formula  symmetry  system  theory  remark  result
Y2ZnIn  P4/mmm  -1.2% axial strain in the [001] direction  DFT-r2SCAN  -  density of states within about 0.2 eV of the Fermi level 0.631 states/eV per atom; mean Fermi velocity 3.718 10⁵ m/s; energy relative to the unstrained cell 0.470 meV/atom; uniaxial stress, positive in tension -0.691 GPa
YAuIn  P-62m  -  AM05  -  density of states within about 0.2 eV of the Fermi level 0.353 states/eV per atom
Sc3Ru2Au  Cmmm  -  DFT-r2SCAN  -  density of states within about 0.2 eV of the Fermi level 0.275 states/eV per atom; Drude plasma energy (mean over directions) 4.146 eV; resistivity times mean free path, ρλ (mean over directions) 19.99 10⁻¹⁶ Ω m²
Ta3Nb2  R-3m  on the lattice of Ta3Mo2  OFR2  -  density of states within about 0.2 eV of the Fermi level 1.252 states/eV per atom
Mg2Sn  P63/mmc  on the lattice of Mg2Ga  DFT (LDA)  doubtful  density of states within about 0.2 eV of the Fermi level 0.342 states/eV per atom
Sc3NiZn2  P4/mmm  -  PBEsol+SOC  -  density of states within about 0.2 eV of the Fermi level 0.790 states/eV per atom
Pt2AuIn  P4/mmm  -  DFT-HSE06  -  density of states within about 0.2 eV of the Fermi level 0.159 states/eV per atom; mean Fermi velocity 6.639 10⁵ m/s; shear modulus (Hill average) 67.34 GPa; Young's modulus (Hill average) 180.6 GPa; elastic constant C11 251.4 GPa; elastic constant C12 145.0 GPa
Ti3Mo2Pt  P4/mmm  -  MS2  -  density of states within about 0.2 eV of the Fermi level 1.019 states/eV per atom
LaNiBi  P63/mmc  -  optB88-vdW  -  density of states within about 0.2 eV of the Fermi level 0.532 states/eV per atom
PtNbSe4  P2/m  -  MS0  -  density of states within about 0.2 eV of the Fermi level 0.545 states/eV per atom
Y2NiCu  Amm2  on the lattice of La2NiCu  DFT-PBEsol  -  density of states within about 0.2 eV of the Fermi level 0.771 states/eV per atom; mean Fermi velocity 3.647 10⁵ m/s; Drude plasma energy (mean over directions) 3.522 eV; resistivity times mean free path, ρλ (mean over directions) 16.42 10⁻¹⁶ Ω m²
AgNi2VS4  P-42m  -  r2SCAN+rVV10  -  density of states within about 0.2 eV of the Fermi level 0.559 states/eV per atom; spin polarisation near the Fermi level -96.31 %; largest spin moment on one atom 0.735 μB
Ba2AuCu  Amm2  on the lattice of Ca2AuCu  DFT-r2SCAN  -  density of states within about 0.2 eV of the Fermi level 0.810 states/eV per atom; mean Fermi velocity 4.131 10⁵ m/s; Drude plasma energy (mean over directions) 4.408 eV; resistivity times mean free path, ρλ (mean over directions) 12.60 10⁻¹⁶ Ω m²
YZrB4  Immm  -  DFT-HSE06  -  density of states within about 0.2 eV of the Fermi level 0.167 states/eV per atom
PtIr3Ge2Si2  Amm2  -  DFT-r2SCAN  -  density of states within about 0.2 eV of the Fermi level 0.490 states/eV per atom
La2AgCu  Amm2  -  r2SCAN+rVV10  -  density of states within about 0.2 eV of the Fermi level 0.854 states/eV per atom; mean Fermi velocity 3.028 10⁵ m/s